Computed values

Ti3VC3N [R3m] was studied in WC (remark: doubtful: it includes the strain energy of another functional's geometry), where its enthalpy of formation equals -1.19 eV per atom.

Within MACE-MPA-0+D3(BJ) (machine-learned potential), IrSeSO8 [Cm] is found to have an enthalpy of formation of -0.92 eV per atom.

Within r2SCAN, Ti2AuAg [Pmm2] is found to have an enthalpy of formation of -0.23 eV per atom.

Within HSE06, In2B3P4Sb [Cm] (remark: doubtful: it includes the strain energy of another functional's geometry) is found to have an enthalpy of formation of 0.00 eV per atom.

Within mBEEF, Fe3Ni2 [P-3m1] (remark: doubtful: it includes the strain energy of another functional's geometry) is found to have an enthalpy of formation of 0.17 eV per atom.

YRu3AlSn [P6/mmm] was studied in HSE06 (remark: doubtful: it includes the strain energy of another functional's geometry), where its enthalpy of formation equals -0.34 eV per atom.

Within r2SCAN, Bi5SiS4 [I4/m] is found to have an enthalpy of formation of -0.04 eV per atom.

Within MACE-MPA-0 (machine-learned potential), MnAu5 [Cmmm] is found to have an enthalpy of formation of -0.05 eV per atom.